AlAuTa2(100) (No. 139), 7.8 Å film / PET-MAD-S 1.6 (machine-learned potential) / E_surf 2.31 J m-2
Pb2NaRbAs2(11-20) (No. 156), 8.5 Å film / DFT-r2SCAN / E_surf 0.41 J m-2